With transition-state theory with Eckart tunneling on ωB97M-V//ωB97X-D3(BJ), we obtain for the gas-phase protolysis CrO2Cl2 + HI → CrO2ClI + HCl (remark: this method missed its lab check on rates) a log10 of the fraction of collisions leading to reaction at 100 °C (high-pressure limit) of -15.7, a log10 of the fraction of collisions leading to reaction at 200 °C (high-pressure limit) of -13.2, a log10 of the fraction of collisions leading to reaction at 300 °C (high-pressure limit) of -11.5 and a log10 of the fraction of collisions leading to reaction at 400 °C (high-pressure limit) of -10.3.
Calculations on the gas-phase abstraction Mo((CH3)3CN)2Cl2 + CH3 → Mo((CH3)3CN)2Cl + CH3Cl with transition-state theory with Eckart tunneling on ωB97M-V//ωB97X-D3(BJ) (remark: not checked against measurements) yield a log10 of the fraction of collisions leading to reaction at 100 °C (high-pressure limit) of -16.0, a log10 of the fraction of collisions leading to reaction at 200 °C (high-pressure limit) of -13.5, a log10 of the fraction of collisions leading to reaction at 300 °C (high-pressure limit) of -11.8 and a log10 of the fraction of collisions leading to reaction at 400 °C (high-pressure limit) of -10.6.
Calculations on the gas-phase conversion of Al(CH3)2Cl to Al(SiCl3)(CH3)2 via silylation by Si2Cl6 with release of SiCl4 with transition-state theory with Eckart tunneling on ωB97M-V//ωB97X-D3(BJ) (remark: not checked against measurements) yield a log10 of the fraction of collisions leading to reaction at 100 °C (high-pressure limit) of -25.8, a log10 of the fraction of collisions leading to reaction at 200 °C (high-pressure limit) of -21.6, a log10 of the fraction of collisions leading to reaction at 300 °C (high-pressure limit) of -18.9 and a log10 of the fraction of collisions leading to reaction at 400 °C (high-pressure limit) of -16.9.
Calculations on MoI4 + (CH3)2NNH2 → Mo(CH3N(CH3)NH)I3 + HI (protonolysis, gas phase) with transition-state theory with Eckart tunneling on ωB97M-V//ωB97X-D3(BJ) (remark: this method missed its lab check on rates; overstated, as the saddle lies below the reactants) yield a log10 of the fraction of collisions leading to reaction at 100 °C (high-pressure limit) of -6.0, a log10 of the fraction of collisions leading to reaction at 200 °C (high-pressure limit) of -6.0, a log10 of the fraction of collisions leading to reaction at 300 °C (high-pressure limit) of -6.0 and a log10 of the fraction of collisions leading to reaction at 400 °C (high-pressure limit) of -6.0.
With transition-state theory with Eckart tunneling on ωB97M-V//ωB97X-D3(BJ), we obtain for the reaction SiH2(N(CH3)2)(OH)(g) + H2O(g) → SiH(N(CH3)2)(OH)2(g) + H2(g) (remark: this method missed its lab check on rates) a log10 of the fraction of collisions leading to reaction at 100 °C (high-pressure limit) of -21.3, a log10 of the fraction of collisions leading to reaction at 200 °C (high-pressure limit) of -18.0, a log10 of the fraction of collisions leading to reaction at 300 °C (high-pressure limit) of -15.8 and a log10 of the fraction of collisions leading to reaction at 400 °C (high-pressure limit) of -14.2.
With transition-state theory with Eckart tunneling on ωB97M-V//ωB97X-D3(BJ), we obtain for the gas-phase ligand exchange SiH2(CH3)(N(CH3)2) + BH3 → SiH3N(CH3)2 + BH2CH3 (remark: not checked against measurements) a log10 of the fraction of collisions leading to reaction at 100 °C (high-pressure limit) of -9.3, a log10 of the fraction of collisions leading to reaction at 200 °C (high-pressure limit) of -8.5, a log10 of the fraction of collisions leading to reaction at 300 °C (high-pressure limit) of -7.9 and a log10 of the fraction of collisions leading to reaction at 400 °C (high-pressure limit) of -7.5.
Calculations on the gas-phase conversion of NbCl5 to Nb(SiCl3)Cl4 via silylation by Si2Cl6 with release of SiCl4 with transition-state theory with Eckart tunneling on ωB97M-V//ωB97X-D3(BJ) (remark: not checked against measurements) yield a log10 of the fraction of collisions leading to reaction at 100 °C (high-pressure limit) of -29.9, a log10 of the fraction of collisions leading to reaction at 200 °C (high-pressure limit) of -24.9, a log10 of the fraction of collisions leading to reaction at 300 °C (high-pressure limit) of -21.6 and a log10 of the fraction of collisions leading to reaction at 400 °C (high-pressure limit) of -19.3.
With transition-state theory with Eckart tunneling on ωB97M-V//ωB97X-D3(BJ), we obtain for the gas-phase reaction Hf(MeCp)2(CH3)2 + Si(OH)(CH3)(OSiH3)2 → Hf(OSi(CH3)(OSiH3)2)(MeCp)(CH3)2 + MeCpH (second reactant: a molecular model of a silanol beside a methyl; surface modeled: a low-k organosilicate; MeCpH: 1-methylcyclopentadiene) (remark: not checked against measurements; part of the path wasn't followed, so the barrier may be higher) a log10 of the fraction of collisions leading to reaction at 100 °C (high-pressure limit) of -14.7, a log10 of the fraction of collisions leading to reaction at 200 °C (high-pressure limit) of -13.4, a log10 of the fraction of collisions leading to reaction at 300 °C (high-pressure limit) of -12.5 and a log10 of the fraction of collisions leading to reaction at 400 °C (high-pressure limit) of -11.8.
Calculations on HBr oxidative addition at Rh(Me-amd)(CO)2 forming RhH(Me-amd)Br(CO)2 in the gas phase (Me-amd: N,N'-dimethylacetamidinate) with transition-state theory with Eckart tunneling on ωB97M-V//ωB97X-D3(BJ) (remark: this method missed its lab check on rates; may be far slower at low pressure) yield a log10 of the fraction of collisions leading to reaction at 100 °C (high-pressure limit) of -10.0, a log10 of the fraction of collisions leading to reaction at 200 °C (high-pressure limit) of -8.8, a log10 of the fraction of collisions leading to reaction at 300 °C (high-pressure limit) of -8.0 and a log10 of the fraction of collisions leading to reaction at 400 °C (high-pressure limit) of -7.4.
Calculations on the gas-phase oxidative addition TaHCp2 + N2H4 → TaH(NH2)2Cp2 with transition-state theory with Eckart tunneling on ωB97M-V//ωB97X-D3(BJ) (remark: this method missed its lab check on rates; needs a change of spin, so may be far slower; may be far slower at low pressure; a path in another spin may be far faster; strong spin-orbit coupling is left out) yield a log_10(reactive collisions/total collisions) at 100 °C for the triplet path in the high-P limit of -23.8, a log_10(reactive collisions/total collisions) at 200 °C for the triplet path in the high-P limit of -21.2, a log_10(reactive collisions/total collisions) at 300 °C for the triplet path in the high-P limit of -18.7 and a log_10(reactive collisions/total collisions) at 400 °C for the triplet path in the high-P limit of -16.7.
Calculations on the protonolysis reaction Ta(CH3)3Cl2(g) + HBr(g) → Ta(CH3)2BrCl2(g) + CH4(g) with transition-state theory with Eckart tunneling on ωB97M-V//ωB97X-D3(BJ) (remark: this method missed its lab check on rates) yield a log10 of the fraction of collisions leading to reaction at 100 °C (high-pressure limit) of -8.9, a log10 of the fraction of collisions leading to reaction at 200 °C (high-pressure limit) of -7.9, a log10 of the fraction of collisions leading to reaction at 300 °C (high-pressure limit) of -7.2 and a log10 of the fraction of collisions leading to reaction at 400 °C (high-pressure limit) of -6.7.
Calculations on the gas-phase abstraction Ru(chd)(CO)3 + O → Ru(cyclo[CH2CHCHCHCHCH])(CO)3 + OH (chd: 1,3-cyclohexadiene) with transition-state theory with Eckart tunneling on ωB97M-V//ωB97X-D3(BJ) (remark: not checked against measurements; in ωB97M-V at 300 °C it's limited by collisions, so only an upper bound; a far lower saddle may exist; overstated, as the saddle lies below the reactants; the pair may be trapped as a complex; a second search found a slower path, over a saddle) yield a log10 of the fraction of collisions leading to reaction at 100 °C (high-pressure limit) of 0.0, a log10 of the fraction of collisions leading to reaction at 200 °C (high-pressure limit) of 0.0, a log10 of the fraction of collisions leading to reaction at 300 °C (high-pressure limit) of 0.0 and a log10 of the fraction of collisions leading to reaction at 400 °C (high-pressure limit) of 0.0.
With transition-state theory with Eckart tunneling on ωB97M-V//ωB97X-D3(BJ), we obtain for the gas-phase ligand-exchange reaction SiH3F + BH3 → SiH4 + BH2F (remark: not checked against measurements) a log10 of the fraction of collisions leading to reaction at 100 °C (high-pressure limit) of -10.5, a log10 of the fraction of collisions leading to reaction at 200 °C (high-pressure limit) of -9.1, a log10 of the fraction of collisions leading to reaction at 300 °C (high-pressure limit) of -8.1 and a log10 of the fraction of collisions leading to reaction at 400 °C (high-pressure limit) of -7.4.
Calculations on the abstraction reaction O + Ir(Me-amd)(CO)2 → OH + Ir(CH3NC(CH2)NCH3)(CO)2 (gas phase) (Me-amd: N,N'-dimethylacetamidinate) with transition-state theory with Eckart tunneling on ωB97M-V//ωB97X-D3(BJ) (remark: not checked against measurements; overstated, as the saddle lies below the reactants) yield a log10 of the fraction of collisions leading to reaction at 100 °C (high-pressure limit) of -2.5, a log10 of the fraction of collisions leading to reaction at 200 °C (high-pressure limit) of -2.9, a log10 of the fraction of collisions leading to reaction at 300 °C (high-pressure limit) of -3.1 and a log10 of the fraction of collisions leading to reaction at 400 °C (high-pressure limit) of -3.2.
Calculations on the ligand-exchange channel of the gas-phase VCl4 + SiH3N(CH3)2 reaction leading to V(N(CH3)2)Cl3 + SiH3Cl with transition-state theory with Eckart tunneling on ωB97M-V//ωB97X-D3(BJ) (remark: not checked against measurements) yield a log10 of the fraction of collisions leading to reaction at 100 °C (high-pressure limit) of -9.8, a log10 of the fraction of collisions leading to reaction at 200 °C (high-pressure limit) of -9.1, a log10 of the fraction of collisions leading to reaction at 300 °C (high-pressure limit) of -8.6 and a log10 of the fraction of collisions leading to reaction at 400 °C (high-pressure limit) of -8.2.
With transition-state theory with Eckart tunneling on ωB97M-V//ωB97X-D3(BJ), we obtain for the gas-phase ligand-exchange reaction Si(CH3)(OCH3)3 + Al(CH3)3 → Si(CH3)2(OCH3)2 + Al(CH3O)(CH3)2 (remark: not checked against measurements) a log10 of the fraction of collisions leading to reaction at 100 °C (high-pressure limit) of -12.2, a log10 of the fraction of collisions leading to reaction at 200 °C (high-pressure limit) of -11.2, a log10 of the fraction of collisions leading to reaction at 300 °C (high-pressure limit) of -10.5 and a log10 of the fraction of collisions leading to reaction at 400 °C (high-pressure limit) of -9.9.
With transition-state theory with Eckart tunneling on ωB97M-V//ωB97X-D3(BJ), we obtain for the gas-phase protolysis MnCp2 + PH3 → Mn(PH2)Cp + CpH (remark: this method missed its lab check on rates; a ground state's spin is unsure) a log10 of the fraction of collisions leading to reaction at 100 °C (high-pressure limit) of -18.4, a log10 of the fraction of collisions leading to reaction at 200 °C (high-pressure limit) of -15.4, a log10 of the fraction of collisions leading to reaction at 300 °C (high-pressure limit) of -13.4 and a log10 of the fraction of collisions leading to reaction at 400 °C (high-pressure limit) of -12.0.